{"compound": "V8W", "space_group": "I4/mmm", "method": "PBEsol+DMFT", "largest lasting moment of a d shell in the paramagnet [μB]": 0.317, "largest instantaneous moment of a d shell [μB]": 1.919, "mass enhancement of the quasiparticles": 1.307}
{"compound": "Lu3NiGa2Ge3", "space_group": "P-62m", "method": "PBEsol+DMFT", "largest lasting moment of a d shell in the paramagnet [μB]": 0.076, "largest instantaneous moment of a d shell [μB]": 0.981, "mass enhancement of the quasiparticles": 1.069}
{"compound": "WRu3 (100)", "space_group": "I4/mmm", "system": "3.8 Å thick film", "method": "PBEsol+DMFT", "largest lasting moment of a d shell in the paramagnet [μB]": 0.238, "largest instantaneous moment of a d shell [μB]": 1.585, "mass enhancement of the quasiparticles": 1.242}
{"compound": "ZrIrCoZn", "space_group": "F-43m", "method": "PBEsol+DMFT", "largest lasting moment of a d shell in the paramagnet [μB]": 0.189, "largest instantaneous moment of a d shell [μB]": 1.437}
{"compound": "Ti6Pb2O", "space_group": "P-3m1", "system": "Pb-site Sn (SnPb), on 1 of 6 sublattice sites", "method": "PBEsol+DMFT", "largest lasting moment of a d shell in the paramagnet [μB]": 0.326, "largest instantaneous moment of a d shell [μB]": 1.679}
{"compound": "TaIr", "space_group": "Pmma", "system": "Ta-site Mo (MoTa) (site 2 of 2), on 1 of 12 sublattice sites", "method": "PBEsol+DMFT", "largest lasting moment of a d shell in the paramagnet [μB]": 0.095, "largest instantaneous moment of a d shell [μB]": 1.750}
{"compound": "Heusler NbCo2Al", "space_group": "Fm-3m", "system": "Cd substituting for Co, 25% Cd", "method": "PBEsol+DMFT", "largest lasting moment of a d shell in the paramagnet [μB]": 0.743, "largest instantaneous moment of a d shell [μB]": 1.739}
{"compound": "Rb2MoBr5I", "space_group": "I4mm", "method": "PBEsol+DMFT", "largest lasting moment of a d shell in the paramagnet [μB]": 1.922, "largest instantaneous moment of a d shell [μB]": 2.364}
{"compound": "Mn3Co2", "system": "(001) film, about 9 Å thick ({11-21} on the underlying hexagonal axes)", "method": "PBEsol+DMFT", "largest lasting moment of a d shell in the paramagnet [μB]": 3.508, "largest instantaneous moment of a d shell [μB]": 3.674}
{"compound": "CoPt3", "space_group": "Pmmm", "method": "PBEsol+DMFT", "largest lasting moment of a d shell in the paramagnet [μB]": 1.497, "largest instantaneous moment of a d shell [μB]": 1.882}
{"compound": "Ba3Cu2O6", "space_group": "I4/mmm", "system": "(101) surface, 3.8 Å film", "method": "PBEsol+DMFT", "largest lasting moment of a d shell in the paramagnet [μB]": 0.433, "largest instantaneous moment of a d shell [μB]": 0.946, "mass enhancement of the quasiparticles": 1.799}
{"compound": "L12 TaRh3", "system": "Rh-site Al (AlRh), doped with 16.7% aluminum", "method": "PBEsol+DMFT", "largest lasting moment of a d shell in the paramagnet [μB]": 0.056, "largest instantaneous moment of a d shell [μB]": 1.251}
{"compound": "Sr2MgIr3Sb4", "space_group": "C222", "system": "Ir-site Ru (RuIr) (4-fold site), on 1 of 9 sublattice sites", "method": "PBEsol+DMFT", "largest lasting moment of a d shell in the paramagnet [μB]": 0.412, "largest instantaneous moment of a d shell [μB]": 1.512}
{"compound": "FePt4 (100)", "space_group": "I4/m", "system": "12.2 Å thick film", "method": "PBEsol+DMFT", "largest lasting moment of a d shell in the paramagnet [μB]": 3.020, "largest instantaneous moment of a d shell [μB]": 3.138}
{"compound": "Nb2Pt9Al", "space_group": "P4/mmm", "method": "PBEsol+DMFT", "largest lasting moment of a d shell in the paramagnet [μB]": 0.203, "largest instantaneous moment of a d shell [μB]": 1.706}
{"compound": "L12 TiAl3", "space_group": "Pm-3m", "system": "Ti-site Fe (FeTi), on 1 of 8 sublattice sites", "method": "PBEsol+DMFT", "largest lasting moment of a d shell in the paramagnet [μB]": 1.680, "largest instantaneous moment of a d shell [μB]": 2.146}
{"compound": "K3CuC4N4", "space_group": "R3c", "system": "Si substituting for C (2-fold site), 1 in 8", "method": "PBEsol+DMFT", "largest lasting moment of a d shell in the paramagnet [μB]": 0.004, "largest instantaneous moment of a d shell [μB]": 0.418}
{"compound": "Rh2Ga2Ge", "space_group": "P-3m1", "method": "PBEsol+DMFT", "largest lasting moment of a d shell in the paramagnet [μB]": 0.063, "largest instantaneous moment of a d shell [μB]": 1.168, "mass enhancement of the quasiparticles": 1.063}
{"compound": "TaMnPt2", "space_group": "P4/mmm", "system": "Nb substituting for Ta, 1 in 8", "method": "PBEsol+DMFT", "largest lasting moment of a d shell in the paramagnet [μB]": 2.135, "largest instantaneous moment of a d shell [μB]": 2.776}
{"compound": "MgVN2 (10-10)", "space_group": "R-3m", "system": "5.0 Å thick film", "method": "PBEsol+DMFT", "largest lasting moment of a d shell in the paramagnet [μB]": 1.142, "largest instantaneous moment of a d shell [μB]": 1.871}
{"compound": "Hf2V3Fe (10-10)", "space_group": "P6_3/mmc", "system": "4.4 Å thick film", "method": "PBEsol+DMFT", "largest lasting moment of a d shell in the paramagnet [μB]": 0.557, "largest instantaneous moment of a d shell [μB]": 1.960, "mass enhancement of the quasiparticles": 1.375}
{"compound": "D019 Fe3Ga", "space_group": "P63/mmc", "system": "Ag substituting for Fe, 16.7% Ag", "method": "PBEsol+DMFT", "largest lasting moment of a d shell in the paramagnet [μB]": 1.833, "largest instantaneous moment of a d shell [μB]": 2.353}
{"compound": "CoAg4Cu3", "space_group": "P3m1", "method": "PBEsol+DMFT", "remark": "doubtful: the result may have an error that comes from the set-up or the analysis", "largest lasting moment of a d shell in the paramagnet [μB]": 1.428, "largest instantaneous moment of a d shell [μB]": 1.768}
{"compound": "BaNiGa2", "space_group": "R-3m", "method": "PBEsol+DMFT", "largest lasting moment of a d shell in the paramagnet [μB]": 0.056, "largest instantaneous moment of a d shell [μB]": 0.968, "mass enhancement of the quasiparticles": 1.084}
{"compound": "MnGaB", "space_group": "Cmmm", "method": "PBEsol+DMFT", "largest lasting moment of a d shell in the paramagnet [μB]": 0.383, "largest instantaneous moment of a d shell [μB]": 1.881, "mass enhancement of the quasiparticles": 1.496}
{"compound": "perovskite ErCrO3", "method": "PBEsol+DMFT", "largest lasting moment of a d shell in the paramagnet [μB]": 2.868, "largest instantaneous moment of a d shell [μB]": 3.020}
{"compound": "MnRhPt6", "space_group": "I4/mmm", "method": "PBEsol+DMFT", "largest lasting moment of a d shell in the paramagnet [μB]": 4.155, "largest instantaneous moment of a d shell [μB]": 4.239}
{"compound": "LaCo3Rh2", "space_group": "Cmmm", "method": "PBEsol+DMFT", "largest lasting moment of a d shell in the paramagnet [μB]": 0.972, "largest instantaneous moment of a d shell [μB]": 1.688, "mass enhancement of the quasiparticles": 2.360}
{"compound": "PdPt3O2Cl4", "space_group": "C2/m", "method": "PBEsol+DMFT", "largest lasting moment of a d shell in the paramagnet [μB]": 0.089, "largest instantaneous moment of a d shell [μB]": 0.842}
{"compound": "Fe", "system": "thin (0001)-oriented layer, thickness ≈ 8 Å, Ni substituted for the outermost Fe", "method": "PBEsol+DMFT", "largest lasting moment of a d shell in the paramagnet [μB]": 1.623, "largest instantaneous moment of a d shell [μB]": 2.282}
{"compound": "Heusler TiCu2In", "system": "neutral Cu antisite on the Ti site (CuTi), 32 atoms per supercell", "method": "PBEsol+DMFT", "largest lasting moment of a d shell in the paramagnet [μB]": 0.235, "largest instantaneous moment of a d shell [μB]": 1.702}
{"compound": "Fe7Co (110)", "space_group": "Fmmm", "system": "5.9 Å thick film", "method": "PBEsol+DMFT", "largest lasting moment of a d shell in the paramagnet [μB]": 1.379, "largest instantaneous moment of a d shell [μB]": 2.245, "mass enhancement of the quasiparticles": 2.459}